At the DFT-LDA level, a thin (100)-oriented layer of Rb2NiSb2 (thickness: approx. 7 Å, indexing: ordered cell, substitution: Bi for outermost Sb) shows an IP of 2.7 eV.
At the DFT (r2SCAN) level, a neutral Al monovacancy (VAl) (site 3 of 3) in ScAl2N3 (P-6m2, no. 187) (48-atom simulation cell) shows an average outward breathing displacement of the defect's nearest neighbours of 0.279 angstrom and a maximum atomic displacement in the host lattice of 0.296 angstrom.
According to HSE03, a (010) slab of CuCd2GaS4 (Cm, no. 8) (3.9 Å thick layer) has a computed bandgap energy of 2.5 eV.
According to DFT (PBEsol), Si incorporated on the Al sublattice (SiAl) in Cs2AlF5 (P4/mmm, no. 123) (1 in every 4 substituted) has a substitutional energy of 4.0 eV.